Computed values

r2SCAN meta-GGA run on TcPt8 (#139) finished: shear elastic modulus = 80 GPa, elastic modulus (E) = 217 GPa
r2SCAN+rVV10 run on Ca2CdSe3 (#15) finished: shear elastic modulus = 33 GPa, elastic modulus (E) = 84 GPa
r2SCAN meta-GGA run on La2Mg3Sn4 (Cmce) finished: shear elastic modulus = 28 GPa, elastic modulus (E) = 72 GPa
r2SCAN meta-GGA run on BaPb(BO3)2 (R-3) finished: shear elastic modulus = 35 GPa, elastic modulus (E) = 94 GPa
r2SCAN+rVV10 run on LiBiBr4 (#13) finished: shear elastic modulus = 10 GPa, elastic modulus (E) = 27 GPa
r2SCAN meta-GGA run on ZnPdPt2O6 (#65) finished: shear elastic modulus = 60 GPa, elastic modulus (E) = 165 GPa
r2SCAN+rVV10 run on TlAsO2 (#9) finished: shear elastic modulus = 9 GPa, elastic modulus (E) = 25 GPa
r2SCAN meta-GGA run on V3SeCl7 (#156) finished: shear elastic modulus = 10 GPa, elastic modulus (E) = 24 GPa